First-principles data

Compound  Symmetry  Theory  Result
tetragonal AgIn5Te4Se4  P-42m  r²SCAN+rVV10  electron density of states mass 0.11 m_e; effective density of conduction states at 300 K 9.4e+17 per cm³; distance to the next conduction band 0.89 eV; hole mass 0.89 m_e; hole density of states mass 3.5 m_e; effective density of valence states at 300 K 1.6e+20 per cm³
trigonal HfZrInC  P-3m1  r2SCAN  permittivity at 633 nm (ε1) 4.7; permittivity at 633 nm (ε2) 17